Computed values

| Formula | Theory | Remark | BDE at 0 K [eV] |
|---|---|---|---|
| gas-phase dissociation TiCp(NH2)2 → TiCp(NH2) + NH2 | ωB97M-V//ωB97X-D3(BJ) | not checked against measurements | 3.86 |
| the gas-phase dissociation GeHF2Cl → GeHFCl + F | PBE0-D3(BJ)//ωB97X-D3(BJ) | not checked against measurements | 5.20 |
| the gas-phase dissociation SFBr → SF + Br | CCSD(T)//ωB97X-D3(BJ) | not checked against measurements | 2.23 |
| removal of PF3 from gaseous IrH(PF3)2 to leave IrH(PF3) | B2GP-PLYP-D3(BJ)//ωB97X-D3(BJ) | not checked against measurements | 2.06 |